DFT results

GaS [P63/mmc], started as wurtzite by GGA-PBEsol -> density of states within about 0.2 eV of the Fermi level 0.366 states/eV per atom, mean Fermi velocity 6.551 10⁵ m/s